DFT results

- FeRhAs6 [C2/m]: DFT (r2SCAN) largest sphere-integrated spin magnetic moment 1.20 Bohr magnetons, altermagnetic stabilisation energy, min E_other − min EAM -2.6 meV per magnetic atom
- Hf3Ru2Ir [P4/mmm]: DFT (r2SCAN) V/N 17.0 Å³/atom
- In5Te3 [Cmcm]: r²SCAN+rVV10 mean energy of the filled tellurium 5p states measured from the Fermi level -2.67 eV
- V12PdSn3 [Pmmm]: DFT (r2SCAN) density of states at the Fermi energy including spin-orbit interaction 0.99 per eV per atom
- Au6ZnSn [C2/m]: DFT (r2SCAN) density of states at the Fermi energy 0.36 per eV per atom
- Sc2ZrSi2 [P4/mbm]: DFT (r2SCAN) color coordinate L* 72, colour parameter a* -1, b* 1, C*ab 1
- Y2AuZn3Ga4 [P-4m2]: DFT (r2SCAN) elastic shear modulus 41.4 GPa, E 108 GPa, negative ratio of transverse to axial strain 0.30, crystal density 7.72 g/cc, B 91.1 GPa, universal anisotropy index A^U 0.18
- Zr2B3 [Cmcm]: DFT (r2SCAN) average Zr Bader charge 1.45 e, average B Bader charge -0.97 e
- C2H3Cl3 [Pnma]: hybrid DFT (HSE06) theoretical bandgap 6.11 eV
- MgSn4 [P21/c]: DFT (r2SCAN) 5s orbital population per Sn atom (occupied states) 1.5, mean energy of the filled tin 5s states measured from the Fermi level -7.19 eV, 5p orbital population per Sn atom (occupied states) 2.7, mean energy of the filled tin 5p states measured from the Fermi level -2.79 eV
- Rh5Ga2Ge [Pbam]: DFT (r2SCAN) ratio of absorption cross-section to particle volume for a small sphere suspended in water at wavelengths of 400 to 700 nm 13 μm²/μm³, ratio of absorption cross-section to particle volume for a small sphere suspended in water at wavelengths of 700 to 1350 nm 3.8 μm²/μm³
- KZn2UCl8 [R-3]: r²SCAN+U net magnetization 0.10 T